Simulation summary

[r2SCAN+rVV10] SnS (Amm2), N substituting for S (NS) (4-fold site), substitution level 1/12: lattice constant a = 3.817 Å, lattice constant b = 9.321 Å, lattice constant c = 8.473 Å, mean distance from the doped site to its 4 nearest neighbours = 2.210 Å, change in volume per atom = -1.913 %
[HSE] GaCs₃F₆ (R3̄), Cl substituting for F (ClF), substitution level 1/24: lattice constant a = 7.042 Å, lattice constant c = 16.25 Å, mean distance from the doped site to its nearest neighbour = 2.455 Å, change in volume per atom = 3.980 %
[r²SCAN] Sc3Sb2S (P-3m1): lattice constant a = 3.982 Å, lattice constant c = 9.909 Å
[r²SCAN] MgCd4SeTe4 (Cm), S substituting for Te (site 3 of 4), 1 in 12: lattice constant a = 7.846 Å, lattice constant b = 4.530 Å, lattice constant c = 18.65 Å, mean distance from the doped site to its 4 nearest neighbours = 2.535 Å, change in volume per atom = -2.405 %
[r²SCAN] β-Ti₄Bi₂O₁₁, Ge substituting for Bi (GeBi), substitution level 1/6: lattice constant a = 14.78 Å, lattice constant b = 3.758 Å, lattice constant c = 10.20 Å, mean distance from the doped site to its 5 nearest neighbours = 2.247 Å, change in volume per atom = 0.185 %
[r²SCAN] Cu₂Ag₃ (P4/mmm), Cd substituting for Ag (CdAg) (next to 12 Ag), substitution level 1/24: lattice constant a = 2.849 Å, lattice constant c = 18.51 Å, mean distance from the doped site to its 12 nearest neighbours = 2.912 Å, change in volume per atom = 0.408 %
[r²SCAN] Sr3Ca4 (I4/mmm): lattice constant a = 4.659 Å, lattice constant c = 31.37 Å, density = 2.064 g/cm³, mean distance to the nearest neighbour = 3.917 Å, shortest distance between two atoms = 3.848 Å
[r²SCAN] Zr2TiRh3 (Immm): lattice constant a = 3.178 Å, lattice constant b = 4.341 Å, lattice constant c = 14.77 Å, density = 8.788 g/cm³, mean distance to the nearest neighbour = 2.656 Å, shortest distance between two atoms = 2.590 Å
[r²SCAN] AlGa₂PAs₂ (P3m1): lattice constant a = 3.961 Å, lattice constant c = 19.39 Å
[HSE] Rb2NiCl5 (I4mm), Br substituting for Cl (site 2 of 2), 1 in 20: lattice constant a = 7.214 Å, lattice constant c = 9.592 Å, mean distance from the doped site to its nearest neighbour = 2.357 Å, change in volume per atom = 0.827 %
[r²SCAN] SnSi₄C (P3m1): lattice constant a = 3.749 Å, lattice constant c = 9.241 Å
[r²SCAN] Ta3Si2 (P4/mbm), Sn substituting for Si, 1 in 12: lattice constant a = 6.733 Å, lattice constant c = 3.519 Å, mean distance from the doped site to its 9 nearest neighbours = 2.746 Å, change in volume per atom = 2.132 %
[r²SCAN] HgRb₆S₄ (P6₃mc), Tl substituting for Hg (TlHg), substitution level 1/4: lattice constant a = 10.46 Å, lattice constant c = 8.011 Å, mean distance from the doped site to its 4 nearest neighbours = 2.776 Å, change in volume per atom = 1.146 %
[r²SCAN] AuLa₂ (Pnma), Cu substituting for Au (CuAu), substitution level 1/8: lattice constant a = 7.464 Å, lattice constant b = 5.171 Å, lattice constant c = 9.430 Å, mean distance from the doped site to its 7 nearest neighbours = 3.104 Å, change in volume per atom = -0.880 %
[GGA-PBEsol] TiS₂ (I4₁/amd), Ag substituting for Ti (AgTi), substitution level 1/8: lattice constant a = 6.840 Å, lattice constant c = 9.666 Å, mean distance from the doped site to its 6 nearest neighbours = 2.512 Å, change in volume per atom = 1.643 %
[GGA-PBEsol] Gd2Ti2O7 (Fd-3m), Y substituting for Gd, 1 in 8: lattice constant a = 10.12 Å, mean distance from the doped site to its 2 nearest neighbours = 2.159 Å, change in volume per atom = -0.278 %
[HSE] Ga₆P₅Sb (Cm): lattice constant a = 6.806 Å, lattice constant b = 11.79 Å, lattice constant c = 6.879 Å, density = 4.425 g/cm³, mean distance to the nearest neighbour = 2.332 Å, β of the conventional cell = 109.1 °
[r²SCAN] zinc-blende BeSe: lattice constant a = 5.162 Å; vs measured: a = 5.13 Å (sphalerite)
[r²SCAN] ZnPd₁₄As (Amm2): lattice constant a = 8.937 Å, lattice constant b = 5.771 Å, lattice constant c = 9.251 Å
[GGA-PBEsol] Zn₂Mg₃Sr₄, (110) slab, around 8 Å in thickness, indices relative to the ordered structure's axes: lattice constant a = 7.962 Å, lattice constant b = 8.928 Å, mean distance to the nearest neighbour = 2.998 Å, height between the outermost atoms = 7.700 Å
[r²SCAN] Ni3Sn-type InTi₃, Cu substituting for In (CuIn), dopant: Cu, 25%: lattice constant a = 5.822 Å, lattice constant c = 4.752 Å, mean distance from the doped site to its 12 nearest neighbours = 2.886 Å, change in volume per atom = -3.000 %
[r²SCAN] ZnHgCdTe₃ (P3m1): lattice constant a = 4.533 Å, lattice constant c = 22.27 Å
[r²SCAN] Zr₅Si₃N (P3̄1m): lattice constant a = 7.927 Å, lattice constant c = 5.605 Å
[HSE] wolframite NbInO₄, Ir substituting for Nb (IrNb), substitution level 1/4: lattice constant a = 4.822 Å, lattice constant b = 5.772 Å, lattice constant c = 5.150 Å, mean distance from the doped site to its 6 nearest neighbours = 1.962 Å, change in volume per atom = -0.585 %